DFT results

Q: What does rev-vdW-DF2 give for trigonal intermetallic RuIr (P-3m1) (ε_biax = -3% in the (0001) plane) (remark: doubtful: the average over energy may be far from the value at the Fermi level itself, and can even change the other way)?
A: The near-Fermi-level density of states (DOS, window half-width ≈ 0.2 eV) is 0.902 states/eV per atom.

Task: estimate the r²SCAN result for tetragonal intermetallic Rh4NiAl5 (P4/mmm) (cell parameters taken from Co4NiAl5).
Answer: near-Fermi-level density of states (DOS, window half-width ≈ 0.2 eV) 0.315 states/eV per atom

Q: What does r²SCAN give for hexagonal manganese zinc germanide Mn3ZnGe2 (P6/mmm)?
A: The near-Fermi-level density of states (DOS, window half-width ≈ 0.2 eV) is 0.400 states/eV per atom, the spin polarisation near the Fermi level is -4.26 % and the largest local spin magnetic moment μ_spin is 2.990 Bohr magnetons.

Q: What does OFR2 give for trigonal Pt3TeS3Se2 (P3m1) (-3% biaxial strain parallel to (0001), zero out-of-plane strain)?
A: The near-Fermi-level density of states (DOS, window half-width ≈ 0.2 eV) is 0.178 states/eV per atom.

Q: What does r2SCAN+SOC give for tetragonal strontium lanthanum ruthenium germanide SrLaRu2Ge2 (P4mm) (strained +2.25% in shear between [100] and [001])?
A: The near-Fermi-level density of states (DOS, window half-width ≈ 0.2 eV) is 0.692 states/eV per atom.

Q: What does GGA-PBEsol give for tetragonal intermetallic YV2Ru3 (P4/mmm) (at 12 GPa)?
A: The near-Fermi-level density of states (DOS, window half-width ≈ 0.2 eV) is 0.900 states/eV per atom.

Q: What does vdW-DF-cx give for hexagonal intermetallic Fe3Ir (P63/mmc)?
A: The near-Fermi-level density of states (DOS, window half-width ≈ 0.2 eV) is 1.200 states/eV per atom.

Q: What does optB88-vdW give for monoclinic intermetallic Fe2Ir (C2/m)?
A: The near-Fermi-level density of states (DOS, window half-width ≈ 0.2 eV) is 1.152 states/eV per atom, the spin polarisation near the Fermi level is 1.55 % and the largest local spin magnetic moment μ_spin is 2.252 Bohr magnetons.

Task: estimate the rev-vdW-DF2 result for hexagonal intermetallic PtAg5 (P-62m).
Answer: near-Fermi-level density of states (DOS, window half-width ≈ 0.2 eV) 0.310 states/eV per atom

Task: estimate the HSE result for rhombohedral intermetallic Ta4Mo (R-3m).
Answer: near-Fermi-level density of states (DOS, window half-width ≈ 0.2 eV) 0.787 states/eV per atom, G_Hill 77.25 GPa, isotropic Young's modulus in the Voigt–Reuss–Hill (VRH) scheme 207.3 GPa, C11 304.5 GPa, C12 180.8 GPa and C13 159.6 GPa

Q: What does r2SCAN+SOC give for orthorhombic intermetallic Hf3Nb3Pt2 (Pmm2) (uniaxially strained by -1.5% along [010])?
A: The near-Fermi-level density of states (DOS, window half-width ≈ 0.2 eV) is 0.570 states/eV per atom, the energy relative to the unstrained structure is 4.085 meV per atom and the uniaxial tensile stress (negative in compression) is -4.740 GPa.

Q: What does GGA-PBEsol give for cubic intermetallic Co7Sn (Fm-3m) (uniaxially strained by +2.4% along [110])?
A: The near-Fermi-level density of states (DOS, window half-width ≈ 0.2 eV) is 1.336 states/eV per atom, the spin polarisation near the Fermi level is -68.51 %, the largest local spin magnetic moment μ_spin is 1.691 Bohr magnetons, the MAE (positive for easy axis) is -0.005 meV per atom, the magnetocrystalline anisotropy energy density (positive for an easy axis) is -0.076 MJ/m³ and the M_orb for the most magnetic atomic species is 0.073 Bohr magnetons.

Q: What does MVS give for cubic intermetallic CuInSn (F-43m) (uniaxially strained by -1% along [100])?
A: The near-Fermi-level density of states (DOS, window half-width ≈ 0.2 eV) is 0.323 states/eV per atom and the average electron speed at the Fermi level is 11.54 10⁵ m/s.

Q: What does MS-B86bl give for tetragonal intermetallic Ti4WIn3 (P4/mmm)?
A: The near-Fermi-level density of states (DOS, window half-width ≈ 0.2 eV) is 0.756 states/eV per atom.

Q: What does AM05 give for tetragonal lead zinc selenide PbZn4Se5 (I4/mmm)?
A: The near-Fermi-level density of states (DOS, window half-width ≈ 0.2 eV) is 0.150 states/eV per atom.

Q: What does r²SCAN give for tetragonal Co2LiSbSe4 (I-42m) (ε_biax = -1% in the (001) plane)?
A: The near-Fermi-level density of states (DOS, window half-width ≈ 0.2 eV) is 0.808 states/eV per atom, the energy relative to the unstrained structure is 0.656 meV per atom and the average in-plane normal stress (+ tensile, − compressive) is -0.471 GPa.

Task: estimate the HSE result for Ce4CuPt3In2 (Amm2).
Answer: near-Fermi-level density of states (DOS, window half-width ≈ 0.2 eV) 0.816 states/eV per atom

Q: What does GGA-PBEsol give for monoclinic intermetallic AgCu2Sn4 (C2/m) (cell parameters taken from NiCu2Sn4)?
A: The near-Fermi-level density of states (DOS, window half-width ≈ 0.2 eV) is 0.342 states/eV per atom.

Task: estimate the GGA-PBEsol result for hexagonal intermetallic SrLa2Ni3Ag3 (P-62m).
Answer: near-Fermi-level density of states (DOS, window half-width ≈ 0.2 eV) 0.497 states/eV per atom

Q: What does r2SCAN+SOC give for cubic intermetallic LaCu5 (F-43m) (cell parameters taken from LaAg5)?
A: The near-Fermi-level density of states (DOS, window half-width ≈ 0.2 eV) is 0.715 states/eV per atom.

Task: estimate the r²SCAN result for orthorhombic intermetallic Ag2In2GaSn3 (C222) (remark: doubtful).
Answer: near-Fermi-level density of states (DOS, window half-width ≈ 0.2 eV) 0.323 states/eV per atom

Q: What does MGGAC give for cubic cesium rubidium gold fluoride Cs2RbAuF6 (Fm-3m) (remark: doubtful: a missing or small moment may come from starting with too little spin, or none)?
A: The near-Fermi-level density of states (DOS, window half-width ≈ 0.2 eV) is 1.038 states/eV per atom.

Q: What does GGA-PBEsol give for HgZnO2 (I41/amd)?
A: The near-Fermi-level density of states (DOS, window half-width ≈ 0.2 eV) is 0.139 states/eV per atom.

Task: estimate the BLYP result for tetragonal intermetallic Sc3Au4 (I4/mmm).
Answer: near-Fermi-level density of states (DOS, window half-width ≈ 0.2 eV) 0.922 states/eV per atom